| Crystal | Space group | Theory | Remark | Average distance from As to its 3 nearest neighbors [Å] |
|---|---|---|---|---|
| orthorhombic Cs$_{2}$AsNO$_{6}$ | Pmm2 | r²SCAN | doubtful: two programs disagree under PBEsol | 1.634 |
| monoclinic SnAs (tin arsenide) | C2/m | r²SCAN+rVV10 | - | 2.653 |